Simulation summary

hexagonal LaRhAs in P6_3/mmc, No. 194
functional: r²SCAN
mean density of states in a window of roughly ±0.2 eV centred on EF: 0.937 states/eV per atom